Simulation summary

When LaPtCuGa₂ [P4/nmm] is calculated with r2SCAN, the bandgap calculated with spin–orbit coupling (SOC) is 0.00 eV.
We ran r2SCAN on FeCo₃Al₂ [P4/mmm] and found that its Im ε_inter at ħω = 0.5 eV is 29, its Im ε_inter at ħω = 0.75 eV is 24, its Im ε_inter at ħω = 1 eV is 18, its Im ε_inter at ħω = 1.25 eV is 22, its Im ε_inter at ħω = 1.5 eV is 20 and its Im ε_inter at ħω = 2 eV is 22.
When PdPtAl [P6₃/mmc] is calculated with r2SCAN, the per-atom electron population of the occupied Pd(4d) states is 9.3, the DOS-weighted average of E − EF over occupied Pd 4d states is -3.52 eV, the per-atom electron population of the occupied Pt(5d) states is 9.1, the DOS-weighted average of E − EF over occupied Pt 5d states is -3.27 eV, the per-atom electron population of the occupied Al(3p) states is 2.1 and the DOS-weighted average of E − EF over occupied Al 3p states is -4.22 eV.
When K2NaHgF6 [P21/c] is calculated with r2SCAN, the effective density of states for holes at T = 300 K is 7.7e+20 per cm³, the separation of the two highest valence bands in the VBM spin channel is 0.00 eV and the energy distance to the opposite-spin VBM is 0.23 eV.
When SrSn(PO₄)₂ [C2/c] is calculated with r2SCAN, the bulk modulus is 74 GPa.
We ran r2SCAN+U on Ca2LaUO6 [Pc] and found that its per-atom electron population of the occupied La(5d) states is 1.2, its centre of gravity of the occupied La 5d states with respect to the top of the valence band is -3.40 eV, its per-atom electron population of the occupied La(4f) states is 0.2, its centre of gravity of the occupied La 4f states with respect to the top of the valence band is -2.65 eV, its per-atom electron population of the occupied U(6d) states is 1.6 and its centre of gravity of the occupied U 6d states with respect to the top of the valence band is -4.00 eV.
When Sr₄N₂AtBr [R3̄m] is calculated with HSE06, the computed direct band gap is 2.76 eV, the bandgap calculated with spin–orbit coupling (SOC) is 1.94 eV and the computed smallest same-k valence-to-conduction gap with SOC is 1.94 eV.
When Y₂Pt₄Zn₃Ga [P4̄m2] is calculated with r2SCAN, the Im ε_inter at ħω = 0.5 eV is 65, the Im ε_inter at ħω = 0.75 eV is 62, the Im ε_inter at ħω = 1 eV is 36, the Im ε_inter at ħω = 1.25 eV is 27, the Im ε_inter at ħω = 1.5 eV is 19 and the Im ε_inter at ħω = 2 eV is 13.